Within DFT (PBEsol), MoSeTe [No. 62] is found to have a calculated electronic band gap of 0.00 eV.
Within rVV10, Zn3In2Te6 [P3m1] is found to have a unit-cell edge length a of 4.404 Å and a length of lattice vector c of 21.36 Å.
Within PBE+D3(BJ), the (11-20) surface of AgAl [R-3m] (10.2 Å film) (remark: doubtful: it includes the strain energy of another functional's geometry) is found to have a surface energy γ of 1.37 J m-2.
Within TPSS, C4Si3Ta [No. 156] is found to have a density of states within about 0.4 eV of the Fermi energy of 0.277 states/eV per atom.
Within DFT (LDA), L12 MnNi3(111) surface [No. 221] (4.0 Å film) is found to have a net spin moment of 1.34 μ_B/atom.
A neutral S-on-Se antisite (site 3 of 3) in In4Se3S [P3m1] (32-atom cell, from the pure elements) was studied in PBE+D3(BJ), where its ΔEf equals -0.25 eV.
IrNbSi(100) surface [No. 62] (6.4 Å film) was studied in PW91, where its density of states within about 0.2 eV of the Fermi energy equals 0.539 states/eV per atom.
gupeiite (triiron silicide) was studied in DFT (PBE), where its unit-cell edge length a equals 5.623 Å, its ρ_calc equals 7.310 g/cm^3, its mean nearest-neighbour distance equals 2.435 Å and its minimum interatomic distance equals 2.435 Å. When it is measured, a = 5.651 Å (BiF3 type) and the density is 7.24 g/cm³ (X-ray).
Neutral N_{i} in manganese sulfide (MnS) [No. 119] (32-atom cell) was studied in revPBE, where its total magnetization of the cell equals 1 μB and its max. atomic spin moment ms equals 4.389 μB.
Within MACE-MPA-0 (machine-learned potential), B6MnTi2 [No. 166] is found to have a Hill shear modulus of 221.1 GPa, a Hill Young's modulus EH of 506.0 GPa, a highest Gamma-point phonon wavenumber of the calculated cell of 910.2 1/cm, a MnB2–TiB2 mixing energy (P6/mmm endmembers as reference) of 17.61 meV per atom, a ν (Hill average) of 0.144 and a polycrystalline longitudinal sound velocity of 10.44 km/s.
Within DFT (PBEsol), P_{Ge} (site 4 of 4) in Ge6Si5Sn [No. 25] (1 in 12) (remark: doubtful) is found to have a ΔE_sub of 0.11 eV.
GeSc2Te4 [No. 119] was studied in PET-OMAD-S (machine-learned potential), where its average volume per atom equals 28.0 Å3/atom.